Computed values

At the LDA level, the (110) NiSiAs surface (space group F-43m) (7.9 Å film) shows a mean NN distance of 2.312 Å, a separation of the film's two opposite outermost atomic planes of 5.894 Å and a closest atom–atom distance of 2.223 Å.
At the rev-vdW-DF2 level, a Fe_W center (site 1 of 4) in W4SeTe7 (space group Pm) (1 in 8) shows a net spin magnetisation per cell of 2.001 μ_B and a max. atomic spin moment m_s of 1.921 μ_B.
At the PBE level, the (11-20) ferroelectric LN surface (10.3 Å film) (remark: doubtful: it includes the strain energy of another functional's geometry) shows a surface energy γ of 0.91 J m-2.
At the PBE level, an Al_Sn center in Heusler VCo2Sn (1 in 8) (remark: doubtful) shows a density of states N(E) averaged over approximately E_F ± 0.4 eV of 0.826 states/eV per atom.
At the PBEsol level, HfScGaAl (space group Imma) (remark: doubtful: it includes the strain energy of another functional's geometry) shows a ΔH_f of -0.42 eV atom⁻¹.
According to LDA, the (11-20) SnGe2S3 surface (space group P3m1) (5.8 Å film) has a CBM depth below vacuum of 4.37 eV.
At the r2SCAN level, VWN2 (space group Imm2) shows a volume per atom of 9.4 A^3/atom.
At the r2SCAN level, MgAl2 (space group I4/mmm) shows a density of states N(E) averaged over approximately E_F ± 0.4 eV of 0.393 states/eV per atom.
At the r2SCAN level, a film, in (110) orientation, of LaAlGe (lanthanum aluminum germanide) (about 8 Å thick) shows a density of states N(E) averaged over approximately E_F ± 0.2 eV of 0.469 states/eV per atom.
According to optB88-vdW, a 2D form of HfZr2TaS8 (space group P2) (2 layers) has a work function φ of 5.62 eV.
When K2MnF4 (I4/mmm) is measured, the ordered moment is 4.5 μB (tetragonal, for Mn, neutron diffraction). At the r2SCAN+rVV10 level, layered perovskite potassium tetrafluoromanganate(II) shows a max. atomic spin moment m_s of 4.173 μ_B.
At the LDA level, Sc2InAl3N6 (space group P31m) shows an electron effective mass m* of 0.35 m₀.